Within r2SCAN, a neutral Hᵢ center in AlB2-type BaGa₂ [P6/mmm] (24 atoms/cell) is found to have a density of states within about 0.4 eV of the Fermi energy of 0.481 states/eV per atom.
A neutral Cu vacancy in CsCuS [Cmcm] (36-atom cell, from the pure elements) was studied in r²SCAN+D4, where its defect formation energy equals 1.03 eV.